ZrWC2 (Pmm2), -3% uniaxial strain along [001]
functional: MACE-MPA-0 (machine-learned potential)
V/N: 12 Å³ per atom

Ti2NiCN2 (P3m1)
functional: PBEsol
unit-cell parameter a: 2.999 Å
c lattice constant: 7.536 Å
D_calc: 5.499 g/cm^3
average nearest-neighbour interatomic distance: 1.980 Å

Ti4AgCu3 (Amm2), -1% biaxial strain in the (001) plane
functional: PBEsol
V/N: 14 Å³ per atom

Mg2GeSiO6 (R3)
functional: SevenNet-0 (machine-learned potential)
bulk modulus K: 176 GPa